Computed values

Within PBEsol on r2SCAN geometries, niobium in place of an ruthenium atom in amorphous Ru46W28N26 (mean over sites) (remark: not checked against measurements; a learned potential made the glass; only 2 sites gave a value; sites were chosen for an easy hop of the host's atom) is found to have a migration energy for exchange with a neighbouring Ru vacancy of 0.53 eV. Within r²SCAN, germanium in place of an ruthenium atom in amorphous Ru72B28 (mean over sites) (remark: not checked against measurements; a learned potential made the glass; some hops end in hardly any well; some hops don't start from their lowest state; only 2 sites gave a value; sites were chosen for an easy hop of the host's atom) is found to have a migration energy for exchange with a neighbouring Ru vacancy of 0.76 eV. Within PBEsol on r2SCAN geometries, tantalum in place of an ruthenium atom in amorphous Ru46W28N26 (mean over sites) (remark: not checked against measurements; a learned potential made the glass; only 2 sites gave a value; sites were chosen for an easy hop of the host's atom) is found to have a migration energy for exchange with a neighbouring Ru vacancy of 0.77 eV. Y on Ru's site in amorphous Ru70Ta30 (mean over sites) was studied in PBEsol on r2SCAN geometries (remark: not checked against measurements; a learned potential made the glass; only 1 site gave a value; sites were chosen for an easy hop of the host's atom), where its migration energy for exchange with a neighbouring Ru vacancy equals 0.22 eV.